DFT results

amorphous InGaZnO4 (cooled at 3 K/ps), O atom (bonded to 1 In, 1 Ga and 1 Zn; 3.71 Å from the defect) at an O vacancy (charge 0; the missing O was bonded to 3 In; nearest metals In at 1.7 Å, In at 2.1 Å, In at 2.4 Å, Ga at 2.9 Å and Ga at 3.5 Å)
functional: DFT-r2SCAN
remark: such values missed their lab check; a learned potential made the glass
quadrupole coupling C_Q of ¹⁷O: -4.23 MHz
field-gradient asymmetry η: 0.76